DFT results

Compound & Method & Work of separation [J/m²] & Shortest distance across [Å] & Interface dipole [eV] \\
\hline
rhombohedral BiAlO3(11-20)/tetragonal BaSrTi2O6(100) [perovskite (110)] interface & r2SCAN+rVV10 & 2.70 & 1.87 & 0.527 \\
cubic K2PtCl6(100)/tetragonal Zr3GeO8(001) interface & r2SCAN+rVV10 & 0.256 & 2.82 & -1.12 \\